First-principles data

compound & system & theory & remark & result \\
\hline
Si dangling bond (backed by two Si and one Ge) with added H near the interface of SiO2 on Si0.5Ge0.5(001) strained to Si & z = 0.8 Å into Si$_{0.5}$Ge$_{0.5}$, with z = 0 at interface 2 & DFT-HSE06 & one site in one model; a lower structure may be missing; this method missed its lab check & energy released on binding a free H atom, with the defect in charge state 0 both before and after 3.37 eV; energy gain upon attaching an isolated hydrogen atom with the electron chemical potential at the VBM of Si$_{0.5}$Ge$_{0.5}$ 3.37 eV; H binding energy E$_{b}$ (free-atom reference, positive if bound, E$_{F}$ at Si$_{0.5}$Ge$_{0.5}$ midgap) 3.37 eV; energy gain on capture of a neutral H atom from vacuum (Fermi level at the Si$_{0.5}$Ge$_{0.5}$ conduction-band minimum, positive if exothermic) 3.05 eV \\
Re_5 cluster adsorbed on Ag(111) & most stable structure located, not reacted with the substrate & r2SCAN+rVV10 & this method missed its lab check; rests on an intact structure that is metastable against reacting with the surface & E$_{b}$ = [n E$_{adatom}$/slab − E$_{cluster}$/slab − (n − 1) E$_{slab}$]/n 2.73 eV; binding energy of one atom to the rest of the adsorbed cluster, relative to an isolated adatom (positive if bound) 3.59 eV; energy per metal atom referenced to the bulk phase of the metal 3.02 eV; energy released per atom on forming the adsorbed cluster from free gas-phase atoms (positive if exothermic) 4.94 eV; energy required to break up into separate 3- and 2-atom clusters on the surface 4.72 eV \\